Relaxed structures from a DFT study of Zr on Al's site next to interstitial H in AlN (P63mc)

They can include metastable forms, forms that only their symmetry keeps from distorting, and reference structures, such as a clean host or a free molecule. Many lattices were held, and may come from another functional. Learned potentials proposed many of the starting structures, and made any amorphous part.

A supercell with the defect (79 Al, 1 H, 80 N and 1 Zr atoms, charge +1, net moment 1 μB), relaxed in HSE06:
161
Lattice="-12.4285 0 0 6.2142 -5.3817 9.9579 -1.5536 13.4542 0" pbc="T T T"
Al -12.426 1.791 0.004
Al -6.221 1.799 0.012
Al -3.107 1.797 0.011
Al -4.666 4.485 -0.001
Al -12.43 7.175 0.018
Al -7.766 9.862 0.004
Al -4.664 9.861 0.01
Al -12.428 12.561 0
Al -9.326 12.562 0.009
Al -6.219 12.557 0.006
Al -3.105 12.561 0.01
N -10.875 -0.897 1.9
N -7.764 -0.894 1.902
N -4.663 -0.897 1.902
N -1.56 -0.891 1.903
N -9.317 1.784 1.895
N -6.216 1.795 1.905
N -3.112 1.79 1.903
N -0.001 1.788 1.903
N -10.871 4.456 1.878
N -7.768 4.483 1.898
N -4.664 4.484 1.899
N -1.56 4.463 1.887
N -9.304 7.181 1.876
N -6.216 7.178 1.892
N -3.127 7.182 1.883
N -10.86 9.882 1.879
N -7.761 9.869 1.897
N -4.664 9.867 1.905
N -1.576 9.884 1.878
N -0.001 7.176 1.98
Al -10.823 6.241 2.412
Al -1.607 6.248 2.431
Al -0.005 9.035 2.414
Al -10.873 0.897 2.488
Al -7.764 0.896 2.494
Al -4.665 0.894 2.493
Al -1.559 0.9 2.492
Al -9.311 3.571 2.482
Al -6.216 3.586 2.492
Al -3.12 3.576 2.488
Al -0.001 3.579 2.479
Al -7.759 6.276 2.482
Al -4.675 6.276 2.482
Al -9.313 8.974 2.464
Al -6.215 8.968 2.488
Al -3.114 8.973 2.48
Al -10.869 11.674 2.487
Al -7.767 11.662 2.49
Al -4.665 11.663 2.49
Al -1.561 11.677 2.483
N -1.693 6.198 4.337
N 1.691 6.177 4.31
N -0.018 9.146 4.31
N -9.309 -1.763 4.389
N -6.212 -1.794 4.392
N -3.109 -1.792 4.391
N -0.016 -1.753 4.382
N -7.758 0.895 4.393
N -4.668 0.888 4.393
N -1.562 0.908 4.391
N 1.555 0.904 4.389
N -9.297 3.554 4.385
N -6.216 3.582 4.391
N -3.135 3.561 4.388
N -0.003 3.593 4.386
N -7.749 6.273 4.385
N -4.691 6.271 4.383
N -9.305 8.98 4.363
N -6.211 8.969 4.388
N -3.104 8.967 4.387
Zr 0.019 7.189 4.879
Al -7.755 -0.886 4.983
Al -4.662 -0.899 4.983
Al -1.567 -0.878 4.978
Al 1.553 -0.885 4.974
Al -9.309 1.774 4.982
Al -6.213 1.792 4.984
Al -3.124 1.779 4.984
Al -0.003 1.789 4.975
Al -1.592 4.424 4.978
Al 1.589 4.415 4.973
Al -7.761 4.477 4.977
Al -4.673 4.478 4.98
Al -9.272 7.18 4.97
Al -6.219 7.178 4.979
Al -3.175 7.174 4.979
Al -7.755 9.873 4.975
Al -4.665 9.871 4.976
Al -1.594 9.936 4.975
Al 1.585 9.916 4.97
H 1.619 8.116 5.858
N -6.213 -3.59 6.875
N -3.105 -3.589 6.874
N 0.001 -3.586 6.871
N 3.109 -3.579 6.89
N -7.765 -0.893 6.886
N -4.66 -0.898 6.886
N -1.555 -0.896 6.876
N 1.551 -0.896 6.874
N -6.214 1.793 6.889
N -3.113 1.788 6.886
N -0.002 1.796 6.873
N 3.11 1.788 6.885
N -7.766 4.483 6.883
N -4.665 4.485 6.884
N -1.559 4.481 6.873
N 1.554 4.485 6.869
N -9.315 7.173 6.89
N -6.215 7.179 6.877
N -3.112 7.174 6.873
N -0.017 7.166 6.965
Al -6.213 -1.796 7.466
Al -3.105 -1.795 7.465
Al -0.004 -1.785 7.47
Al 3.106 -1.77 7.473
Al -7.764 0.899 7.479
Al -4.665 0.893 7.478
Al -1.554 0.896 7.464
Al 1.55 0.897 7.464
Al -6.215 3.583 7.476
Al -3.115 3.58 7.466
Al -0.002 3.584 7.467
Al 3.11 3.582 7.466
Al -7.751 6.272 7.473
Al -4.669 6.279 7.469
Al -1.596 6.255 7.505
Al 1.575 6.255 7.513
Al -6.211 8.972 7.469
Al -3.11 8.971 7.469
Al -0.01 9.003 7.514
Al 3.123 8.98 7.489
N -4.661 -4.484 9.367
N -1.55 -4.486 9.365
N 1.55 -4.478 9.388
N 4.659 -4.483 9.376
N -6.217 -1.801 9.363
N -3.102 -1.799 9.362
N -0.001 -1.795 9.367
N 3.102 -1.794 9.367
N -4.667 0.896 9.39
N -1.551 0.894 9.36
N 1.549 0.895 9.362
N 4.663 0.898 9.39
N -6.217 3.585 9.389
N -3.104 3.59 9.361
N 0 3.59 9.364
N 3.1 3.59 9.361
N -7.769 6.285 9.366
N -4.662 6.286 9.364
N -1.563 6.275 9.384
N 1.556 6.275 9.388
Al -4.659 -0.915 9.94
Al 4.659 -0.91 9.947
Al -3.096 1.796 9.939
Al 3.094 1.797 9.944
Al -4.652 4.494 9.941
Al 4.647 4.493 9.943
Al -3.105 -3.591 9.955
Al -1.554 -0.898 9.954
Al -0.002 1.793 9.951
